Calculated properties

- rhombohedral ScInS₂ in #166: HSE06 hybrid DFT magnetic moment per atom 0.0 Bohr magnetons per atom
- orthorhombic BaTi₂O₅ (barium dititanate) in #62: HSE06 hybrid DFT magnetic moment per atom 0.0 Bohr magnetons per atom
- monoclinic Sn₂Nb₂O₇ in #12: HSE06 hybrid DFT magnetic moment per atom 0.0 Bohr magnetons per atom
- monoclinic Cs₈Hg₇MnH₈F₄₈ in #8: r2SCAN meta-GGA (remark: the magnetic order is undecided) magnetic moment per atom 0.0 Bohr magnetons per atom
- DyCuBi2 in P4/nmm: r2SCAN meta-GGA (remark: 4f moments left out) magnetic moment per atom 0.0 Bohr magnetons per atom
- cubic Ba₂ZnUO₆ in #225: HSE06 hybrid DFT magnetic moment per atom 0.0 Bohr magnetons per atom
- trigonal NaGeSbTe₃ in #156: r2SCAN meta-GGA magnetic moment per atom 0.0 Bohr magnetons per atom
- Na3Cu2FeO6 in C2/m: r2SCAN+U magnetic moment per atom 0.0 Bohr magnetons per atom
- tetragonal Al₂MoO₆ in #136: PBE0 magnetic moment per atom 0.0 Bohr magnetons per atom
- orthorhombic LiSr₃Pd in #62: r2SCAN meta-GGA magnetic moment per atom 0.0 Bohr magnetons per atom
- trigonal Sc₂NH in #156: r2SCAN meta-GGA (remark: the magnetic order is undecided) magnetic moment per atom 0.2 Bohr magnetons per atom
- orthorhombic SrV₁₀O₁₅ in #64: r2SCAN meta-GGA (remark: the magnetic order is undecided) magnetic moment per atom 0.2 Bohr magnetons per atom
- cubic Ag₇PS₆ in #198: r2SCAN meta-GGA magnetic moment per atom 0.0 Bohr magnetons per atom
- orthorhombic magnesium tin nitride: r2SCANh magnetic moment per atom 0.0 Bohr magnetons per atom
- monoclinic CrGe₃S₈F₄₈ in #12: r2SCAN+rVV10 (remark: the magnetic order is undecided) magnetic moment per atom 0.0 Bohr magnetons per atom
- RhAl31Bi16Sb16 in C2: r2SCAN+rVV10 magnetic moment per atom 0.0 Bohr magnetons per atom